{"compound": "rhombohedral scandium indium carbide Sc₂InC", "space_group": "R3̄m", "method": "r2SCAN meta-GGA", "magnitude of the In quadrupole coupling constant [MHz]": 586, "frequency of the uppermost In NQR line [MHz]": 97.6, "V_zz at the C nucleus [×10²¹ V/m²]": 0.47, "quadrupole asymmetry parameter for carbon": 0.00}
{"compound": "K4Ti3S14", "space_group": "C2/c", "method": "r2SCAN meta-GGA", "calculated electronic band gap [eV]": 1.4}